{"compound": "BaCoSi2 (barium cobalt silicide)", "space_group": "Pmmn, no. 59", "system": "substitutional calcium on the barium site, 1 out of 8", "method": "r2SCAN meta-GGA", "a-axis lattice constant [angstrom]": 3.877, "b lattice parameter [angstrom]": 6.427, "lattice parameter c [angstrom]": 6.397, "average distance from the dopant site to its 20 nearest neighbors [angstrom]": 3.623, "atomic volume change ΔΩ/Ω_0 [%]": -1.443}
{"compound": "ZrRuP", "space_group": "P31m", "method": "AM05", "average DOS within approximately ±0.4 eV of the Fermi level [states/eV per atom]": 0.530}
{"compound": "Y2ScRh3 intermetallic", "space_group": "P4/mmm, no. 123", "method": "GGA-PBEsol", "bulk modulus [GPa]": 131}
{"compound": "Ir5RhAl6 intermetallic", "space_group": "Cmmm, no. 65", "method": "BLYP", "average DOS within approximately ±0.4 eV of the Fermi level [states/eV per atom]": 0.333}
{"compound": "Cu2 Lu1 O2 Sc1 Se2", "space_group": "P4mm, no. 99", "system": "neutral missing copper atom, 32-site supercell, all Δμ = 0 relative to the elemental phases", "method": "PET-OMAD-S (machine-learned potential)", "ΔE_f [eV]": 0.09}
{"compound": "ordered Hf0.5Zr0.5SSe", "space_group": "Pm, no. 6", "system": "2D slab, number of layers: 2", "method": "HISS", "remark": "doubtful", "valence band maximum below the vacuum level [eV]": 6.68}
{"compound": "BaAu2GaGe", "space_group": "P4/nmm", "system": "(100) surface, 9.2 Å film", "method": "GGA-PBEsol", "surface energy γ [J/m²]": 0.83}
{"compound": "AuCuZn2", "space_group": "Pmmn", "system": "(100) surface, 6.6 Å film", "method": "r2SCAN meta-GGA", "calculated band gap [eV]": 0.00}
{"compound": "Ba6O5F", "space_group": "C2/m", "method": "r2SCAN meta-GGA", "formation energy from the elements [eV per atom]": -2.80}
{"compound": "Cd1 Hg1 Mg1 Pb1 Se4", "space_group": "I-4, no. 82", "method": "DFT-LDA", "formation energy from the elements [eV per atom]": -0.54}
{"compound": "clinopyroxene LiFeSi2O6", "space_group": "C2/c, no. 15", "system": "(001) face, slab thickness = 9.9 Å", "method": "HSE06 hybrid DFT", "remark": "not the ground state", "calculated band gap [eV]": 1.94}
{"compound": "Ba7Tl12Zn2S14 (barium thallium zinc sulfide)", "space_group": "P1, no. 1", "system": "middle dopant pair", "method": "rVV10", "binding energy E_b of the defect pair (negative for attraction) [eV]": -0.615}
{"compound": "HfTiMoCu intermetallic", "space_group": "P4mm, no. 99", "system": "neutral missing molybdenum atom, periodic cell with 32 atoms", "method": "optPBE-vdW", "average DOS within approximately ±0.4 eV of the Fermi level [states/eV per atom]": 0.964}
{"compound": "Hf2ScNb5C8 (hafnium scandium niobium carbide)", "space_group": "Cmmm, no. 65", "system": "far configuration", "method": "HSE06 hybrid DFT", "remark": "doubtful: it includes the strain energy of another functional's geometry", "binding energy E_b of the defect pair (negative for attraction) [eV]": 0.095}
{"compound": "Sr3Au2Sn2Pb2 intermetallic", "space_group": "Cm, no. 8", "method": "GGA-PBEsol", "mean interatomic distance between tin and its 3 nearest neighbouring atoms [angstrom]": 2.855, "mean interatomic distance between lead and its 3 nearest neighbouring atoms [angstrom]": 2.935}
{"compound": "LiZnCl3", "space_group": "Cmc21", "system": "Cu substituting for Zn, 1 in 6", "method": "r²SCAN+D3(BJ)", "total magnetic moment per cell [μ_B]": 1, "largest on-site spin moment [μ_B]": 0.598}